* TiO2 in the rutile structure with Ti partially replaced by V and Li (3 and 1, respectively, in 16 formula units), lowest-energy configuration found, zero stress, space group P1: r2SCAN+rVV10 (remark: not checked against measurements) effective coordination number of V 4.1, largest displacement of V from its ideal site 0.30 Å, mean bond length of Li 2.043 Å, shortest bond of Li 1.979 Å, effective coordination number of Li 5.9, largest displacement of Li from its ideal site 0.07 Å